Simulation summary

Calculations on Sc in place of one Si atom 0.4 Å below the Sc-terminated ScSi(010) surface (axes c < a < b) with r2SCAN+rVV10 on rescaled rev-vdW-DF2 geometries (remark: the same calculation in rev-vdW-DF2 missed its lab check on pure metals; run without spin, though it may be magnetic) yield a substitution energy E_sub (Sc on the Si site, elemental solid reference states) of 2.76 eV.
Calculations on substitutional Pd at a site 3.0 Å below the Ru(10-10) surface with r2SCAN+rVV10 on rescaled rev-vdW-DF2 geometries (remark: the same calculation in rev-vdW-DF2 missed its lab check on pure metals) yield a substitution energy E_sub (Pd on the Ru site, elemental solid reference states) of 0.66 eV and a solute segregation energy (zero at the corresponding site 4.6 Å deep, negative where this site is more stable) of 0.17 eV.